Calculated properties

compound	space group	case	functional	remark	result
Cd3ZnS4	P-43m	+0.5% biaxial strain in the (001) plane	Stillinger-Weber (force field)	-	E(ε) − E(0) 0.452 meV per atom; mean biaxial stress (tension positive) 0.596 GPa
ordered Sb$_{2}$S$_{1.5}$Te$_{1.5}$	C2/m	-2.4% [001] uniaxial strain	DFT (LDA)	-	E(ε) − E(0) 2.888 meV per atom; uniaxial tensile stress (negative in compression) -1.358 GPa
La$_{4}$PbSb$_{2}$	I$\bar{4}$2d	(001) biaxial strain, ε = +1.6%	DFT (PBE)	-	E(ε) − E(0) 5.166 meV per atom; mean biaxial stress (tension positive) 1.454 GPa
Na$_{2}$Ag$_{3}$Cl$_{5}$	C2/m	(100) biaxial strain, ε = -1%	DFT (PBEsol)	-	E(ε) − E(0) 0.591 meV per atom; mean biaxial stress (tension positive) -0.457 GPa
ZrMoSi$_{4}$	P2	biaxially strained by +1.6% in the (010) plane, cell otherwise fixed	MACE-MPA-0 (machine-learned potential)	-	E(ε) − E(0) 9.585 meV per atom; mean biaxial stress (tension positive) 6.184 GPa
Ba$_{2}$CaWS$_{6}$	I4/m	(100) biaxial strain, ε = +2%	CHGNet 0.3.0+D3(BJ) (machine-learned potential)	-	E(ε) − E(0) 2.739 meV per atom; mean biaxial stress (tension positive) 0.863 GPa
KLaSn$_{2}$O$_{6}$	P4/mmm	biaxially strained by +1.5% in the (110) plane, cell otherwise fixed	BLYP+D3(BJ)	-	E(ε) − E(0) 6.445 meV per atom; mean biaxial stress (tension positive) 4.717 GPa
CaAgCoAs$_{2}$	I$\bar{4}$m2	(110) biaxial strain, ε = -1.5%	PET-OMat-S (machine-learned potential)	not the ground state	E(ε) − E(0) 2.198 meV per atom; mean biaxial stress (tension positive) -1.207 GPa
KCdSb	P4/nmm	-1.5% [110] uniaxial strain	DFT (r2SCAN)	-	E(ε) − E(0) 0.876 meV per atom; uniaxial tensile stress (negative in compression) -0.599 GPa
InGa$_{3}$N$_{3}$As	P3m1	+2.4% [0001] uniaxial strain	PET-OMAD-S (machine-learned potential)	-	E(ε) − E(0) 5.219 meV per atom; uniaxial tensile stress (negative in compression) 4.557 GPa
Ga$_{2}$AlPAs$_{2}$	C2	(001) biaxial strain, ε = +0.75%	GFN1-xTB (tight binding)	-	E(ε) − E(0) 0.731 meV per atom; mean biaxial stress (tension positive) 0.656 GPa
BiSbSTe$_{2}$	-	nanosheet, strained +1% along both in-plane axes	CHGNet 0.3.0 (machine-learned potential)	-	E(ε) − E(0) 0.443 meV per atom; average in-plane stress (tensile positive) 0.236 N/m
Sr2TiSnO6	I4/m	+1% uniaxial strain along [110]	SevenNet-0 (machine-learned potential)	-	E(ε) − E(0) 0.844 meV per atom; uniaxial tensile stress (negative in compression) 2.066 GPa
HfZrGe$_{2}$O$_{8}$	Pmmm	biaxially strained by +2% in the (001) plane, cell otherwise fixed	PET-OMAD-S+D3(BJ) (machine-learned potential)	-	E(ε) − E(0) 15.42 meV per atom; mean biaxial stress (tension positive) 10.70 GPa
Ga6Te3Se2S	-	sheet, +3% uniaxial strain along a shortest lattice vector	DFT (r2SCAN)	-	E(ε) − E(0) 6.129 meV per atom; uniaxial stress (tension positive) 1.939 N/m
rock-salt caesium iodide	-	(001) biaxial strain, ε = -3%	DFT (PBE)	-	E(ε) − E(0) 8.536 meV per atom; mean biaxial stress (tension positive) -0.811 GPa
ordered Sn$_{0.25}$Si$_{0.75}$O$_{2}$	C2	+3% [010] uniaxial strain	DFT (PBEsol)	-	E(ε) − E(0) 0.797 meV per atom; uniaxial tensile stress (negative in compression) 0.839 GPa
α-titanium	-	biaxially strained by +2.4% in the (0001) plane, cell otherwise fixed	GFN1-xTB (tight binding)	-	E(ε) − E(0) 26.99 meV per atom; mean biaxial stress (tension positive) 7.673 GPa
TaWMo2P4	Pmm2	+1.6% biaxial strain in the (001) plane	PET-OMat-S (machine-learned potential)	-	E(ε) − E(0) 9.998 meV per atom; mean biaxial stress (tension positive) 6.538 GPa
β-Si3N4	P63/m	+0.75% biaxial strain in the (0001) plane	GFN1-xTB (tight binding)	-	E(ε) − E(0) 1.635 meV per atom; mean biaxial stress (tension positive) 3.050 GPa
Ba$_{3}$Ag$_{2}$	R$\bar{3}$	+1% [11$\bar{2}$0] uniaxial strain	MACE-MPA-0 (machine-learned potential)	-	E(ε) − E(0) 0.201 meV per atom; uniaxial tensile stress (negative in compression) 0.155 GPa
MgZnTe2	P3m1	+1.5% biaxial strain in the (11-20) plane	RPBE	-	E(ε) − E(0) 2.866 meV per atom; mean biaxial stress (tension positive) 0.940 GPa
ordered CsCl$_{0.5}$Br$_{0.5}$	P4/mmm	(001) biaxial strain, ε = +1.5%	MACE-MPA-0 (machine-learned potential)	-	E(ε) − E(0) 1.874 meV per atom; mean biaxial stress (tension positive) 0.491 GPa
Pt3Al	Pm-3m	+1.5% uniaxial strain along [110]	PET-OMat-S (machine-learned potential)	-	E(ε) − E(0) 2.093 meV per atom; uniaxial tensile stress (negative in compression) 2.818 GPa
ordered Si$_{0.5}$Ge$_{2.5}$N$_{4}$	Pm	biaxially strained by +3% in the (001) plane, cell otherwise fixed	PET-OMat-S (machine-learned potential)	-	E(ε) − E(0) 27.90 meV per atom; mean biaxial stress (tension positive) 11.39 GPa
zinc-blende ZnS	-	+2% uniaxial deformation along [111], cell otherwise fixed	PW91	-	E(ε) − E(0) 3.131 meV per atom; uniaxial tensile stress (negative in compression) 2.657 GPa
copper iron diselenide	P$\bar{4}$2m	(001) biaxial strain, ε = +3%	SevenNet-0 (machine-learned potential)	-	E(ε) − E(0) 3.852 meV per atom; mean biaxial stress (tension positive) 0.987 GPa
Cs$_{2}$AgCrCl$_{6}$	P$\bar{3}$m1	-2% [11$\bar{2}$0] uniaxial strain	PET-OMat-S (machine-learned potential)	-	E(ε) − E(0) 0.709 meV per atom; uniaxial tensile stress (negative in compression) -0.380 GPa
Hf$_{2}$GeSiO$_{8}$	I$\bar{4}$	(110) biaxial strain, ε = -2.4%	MACE-MPA-0 (machine-learned potential)	-	E(ε) − E(0) 14.07 meV per atom; mean biaxial stress (tension positive) -9.264 GPa
Sr2ZrTiO6	I4/m	+1.5% biaxial strain in the (100) plane, other dimensions held	PET-MAD-S 1.6 (machine-learned potential)	-	E(ε) − E(0) 6.992 meV per atom; mean biaxial stress (tension positive) 5.575 GPa
Sn$_{2}$GeTe$_{3}$	P$\bar{3}$m1	(10$\bar{1}$0) biaxial strain, ε = +1.6%	DFT (PBEsol)	-	E(ε) − E(0) 3.873 meV per atom; mean biaxial stress (tension positive) 1.389 GPa
LiH$_{2}$OCl	Cmcm	biaxially strained by +1.5% in the (100) plane, cell otherwise fixed	DFT (r2SCAN)	-	E(ε) − E(0) 1.070 meV per atom; mean biaxial stress (tension positive) 0.997 GPa